Simulation summary

[PBEsol] La6CuSe5 (lanthanum copper selenide) (C2/m), (0 1 0) facet, 6.4 Å thin film: workfunction = 2.86 eV
[r2SCAN] MnFe3Ni intermetallic (I4mm), (1 1 0) facet, 7.9 Å thin film (remark: doubtful): workfunction = 4.44 eV
[r2SCAN] NiSi (nickel silicide) (P4/mmm), (1 1 0) facet, 9.2 Å thin film: workfunction = 4.82 eV [measured: NiSi (Pnma): work function = 4.82 eV]
[r2SCAN] LaYCu2Si2, (11-20) film, about 8 Å thick (on the ordered crystal's own axes), with Ag for the outermost Cu: workfunction = 3.54 eV